Simulation summary

LDA gives the neutral point defect In_As (next to 2 B) in InB₅P₃As₃ (Cm, #8) (36-atom cell) a density of states within about 0.4 eV of the Fermi level of 0.046 states/eV per atom.